Simulation summary

TASK predicts that an O vacancy near the interface of orthorhombic Hf0.5Zr0.5O2(100) on amorphous SiO2 (depth 1.8 Å into o-Hf0.5Zr0.5O2 measured from interface 1, 2 Hf + 1 Zr coordination) (remark: one site in one model; one charge is only metastable; the defect moves or rebonds away from this site; the same calculation in HSE06 missed its lab check) has a transition level above valence band of orthorhombic Hf0.5Zr0.5O2 (+2/+1) of 5.52 eV.